formula & space group & case & functional & remark & result \\
\hline
Ag₂Mg & Fd3̄m, No. 227 & - & DFT (PBE) & doubtful: it includes the strain energy of another functional's geometry & formation energy -0.05 eV/atom \\
CuNiCoIr & Pmm2, No. 25 & (110) face, 8.5 Å film & DFT (PBE) & - & density of states within about 0.2 eV of the Fermi level 1.203 states/eV per atom; spin polarisation near the Fermi level -30.76 %; largest spin moment on one atom 1.860 μB \\